First-principles data

RuO2 on Ru(10-15) by detailed balance with unit sticking on optB88-vdW//rev-vdW-DF2 (remark: the same calculation in rev-vdW-DF2 missed its lab check on binding energies) => log10 of the desorption rate constant in s⁻¹ at 200 °C -49.9, log10 of the desorption rate constant in s⁻¹ at 300 °C -38.1, log10 of the desorption rate constant in s⁻¹ at 400 °C -29.9
SiF2 on Mo(111) by detailed balance with unit sticking on RPBE//rev-vdW-DF2 (remark: the same calculation in rev-vdW-DF2 missed its lab check on binding energies) => log10 of the desorption rate constant in s⁻¹ at 200 °C -7.7, log10 of the desorption rate constant in s⁻¹ at 300 °C -3.4, log10 of the desorption rate constant in s⁻¹ at 400 °C -0.4
SiF3CH3 adspecies on the Si termination of tetragonal MoSi2(112) by detailed balance with unit sticking on r2SCAN+rVV10//rev-vdW-DF2 (remark: the same calculation in rev-vdW-DF2 missed its lab check on binding energies) => log10 of the desorption rate constant in s⁻¹ at 200 °C 12.4, log10 of the desorption rate constant in s⁻¹ at 300 °C 12.8, log10 of the desorption rate constant in s⁻¹ at 400 °C 13.1